DFT results

## 2-atom Zn cluster on the bare TiC(100) surface, not reacted with the substrate
PBEsol results
remark: the same calculation in r2SCAN+rVV10 missed its lab check
ΔE(upright or heaped − flat-lying): 0.77 eV

## Zn_5 on Ru(0001) with every fcc hollow filled by H, not reacted with the substrate
r²SCAN+rVV10 results
remark: this method missed its lab check; a larger cell may hold a lower, longer shape
ΔE(upright or heaped − flat-lying): 0.26 eV

## Nb_5 on hydroxylated monoclinic HfO2(-111) (2.3 terminal, 2.3 bridging OH per nm²), not reacted with the substrate
r²SCAN+rVV10 results
remark: this method missed its lab check; rests on an intact structure that is metastable against reacting with the surface; the flat form isn't level
ΔE(upright or heaped − flat-lying): -1.23 eV

## a 6-atom W cluster on bare monoclinic WO3(001), unreacted with the surface
rev-vdW-DF2 results
remark: the same calculation in r2SCAN+rVV10 missed its lab check; rests on an intact structure that is metastable against reacting with the surface; the flat form isn't level
ΔE(upright or heaped − flat-lying): -2.43 eV

## 4-atom Fe cluster on the bare GaN(10-10) surface, not reacted with the substrate
HSE06+D3(BJ)//r²SCAN+rVV10 results
remark: the same calculation in r2SCAN+rVV10 missed its lab check; rests on an intact structure that is metastable against reacting with the surface; the flat form isn't level
ΔE(upright or heaped − flat-lying): 0.92 eV

## 6-atom Sn cluster on the bare ZrN(100) surface, not reacted with the substrate
r²SCAN+rVV10 results
remark: this method missed its lab check; the flat form isn't level
ΔE(upright or heaped − flat-lying): 0.31 eV

## Ni_4/1T-PtSe2 (monolayer), not reacted with the substrate
PBEsol results
remark: the same calculation in r2SCAN+rVV10 missed its lab check; rests on an intact structure that is metastable against reacting with the surface
ΔE(upright or heaped − flat-lying): 0.24 eV

## 3-atom Bi cluster on the clean buckled-dimer Ge(100)-p(2×2) surface, not reacted with the substrate
rev-vdW-DF2 results
remark: the same calculation in r2SCAN+rVV10 missed its lab check; may include a change of the surface itself
ΔE(upright or heaped − flat-lying): 0.59 eV

## 4-atom Re cluster on single-layer hexagonal BN, not reacted with the substrate
r²SCAN+rVV10 results
remark: this method missed its lab check; the flat form isn't level
ΔE(upright or heaped − flat-lying): 0.19 eV

## a 4-atom Al cluster on bare CoSi2(111), ending in a Si-Co-Si trilayer, unreacted with the surface
RPBE results
remark: the same calculation in r2SCAN+rVV10 missed its lab check; the flat form isn't level
ΔE(upright or heaped − flat-lying): 1.81 eV

## supported Bi_3 cluster on a single layer of MoSe2, not reacted with the substrate
r²SCAN+rVV10 results
remark: this method missed its lab check
ΔE(upright or heaped − flat-lying): 1.03 eV

## a 4-atom Sn cluster on α-cristobalite SiO2(101) with 2.4 OSiMe3 and 2.4 OH per nm², unreacted with the surface
rev-vdW-DF2 results
remark: the same calculation in r2SCAN+rVV10 missed its lab check; may include a change of the surface itself
ΔE(upright or heaped − flat-lying): -0.06 eV